1. isolated Fe adatom on Rh(111): r²SCAN+rVV10 (remark: this method missed its lab check on metal adatoms; the slab's magnetism may be an artefact) E_ads (vs. isolated atom, negative = bound) -4.272 eV
2. individual Pt adatom on the (2×1) reconstruction of Si(100) with all dimer atoms singly Cl-terminated: r²SCAN+rVV10 (remark: this method missed its lab check on metal adatoms; the adatom is metastable, as it's lower once it enters or rearranges the surface) E_ads (vs. isolated atom, negative = bound) -5.039 eV
3. isolated Fe adatom on Re(0001): PBEsol (remark: the same calculation in r2SCAN+rVV10 missed its lab check on metal adatoms) E_ads (vs. isolated atom, negative = bound) -4.765 eV
4. Pt/Cu(110) (single adatom, 1.5% biaxial tensile strain): r²SCAN+rVV10 (remark: this method missed its lab check on metal adatoms) E_ads (vs. isolated atom, negative = bound) -5.840 eV
5. a single P adatom on bare InAs(110): PBEsol (remark: not checked against measurements; the adatom is metastable, as it's lower once it enters or rearranges the surface) E_ads (vs. isolated atom, negative = bound) -2.542 eV
6. Sb/β-Mo2N(001) (single adatom, clean surface): rev-vdW-DF2 (remark: not checked against measurements) E_ads (vs. isolated atom, negative = bound) -4.675 eV
7. single Co adatom on Ta(110) with Ru in a quarter of its top layer: r²SCAN+rVV10 (remark: this method missed its lab check on metal adatoms; the added element's arrangement is assumed) E_ads (vs. isolated atom, negative = bound) -4.461 eV
8. adsorbed Au monomer on compressively strained Ti(0001) (3%, biaxial): r²SCAN+rVV10 (remark: this method missed its lab check on metal adatoms; the clean slab's structure differs between functionals) E_ads (vs. isolated atom, negative = bound) -4.445 eV
9. isolated P adatom on Mo(211): r²SCAN+rVV10 (remark: not checked against measurements; the slab's magnetism may be an artefact) E_ads (vs. isolated atom, negative = bound) -6.141 eV
10. a single Sn adatom on 4H-SiC(0001), with one H on each top Si atom: r²SCAN+rVV10 (remark: this method missed its lab check on metal adatoms) E_ads (vs. isolated atom, negative = bound) -0.516 eV
11. W on Ru(0001)-supported pseudomorphic bilayer Ag (one adatom): RPBE (remark: the same calculation in r2SCAN+rVV10 missed its lab check on metal adatoms; the adatom is only metastable, as it can enter the surface; a lower site may have been missed; the adatom is metastable, as it's lower once it enters or rearranges the surface; the adatom is partly embedded, or the surface buckles under it; the added element's arrangement is assumed) E_ads (vs. isolated atom, negative = bound) -3.045 eV
12. isolated Os adatom on a 1T-ZrS2 monolayer: r²SCAN+rVV10 (remark: this method missed its lab check on metal adatoms) E_ads (vs. isolated atom, negative = bound) -5.392 eV
13. isolated V adatom on Zn(0001): RPBE (remark: the same calculation in r2SCAN+rVV10 missed its lab check on metal adatoms) E_ads (vs. isolated atom, negative = bound) -2.102 eV
14. a single Pt adatom on monolayer 1T-PtS2: PBEsol (remark: the same calculation in r2SCAN+rVV10 missed its lab check on metal adatoms) E_ads (vs. isolated atom, negative = bound) -3.685 eV
15. a single Ti adatom on Pd(100): r²SCAN+rVV10 (remark: this method missed its lab check on metal adatoms; the adatom is metastable, as it's lower once it enters or rearranges the surface; the slab's magnetism may be an artefact) E_ads (vs. isolated atom, negative = bound) -6.667 eV
16. isolated Sb adatom on Mg(0001): PBEsol (remark: not checked against measurements) E_ads (vs. isolated atom, negative = bound) -3.363 eV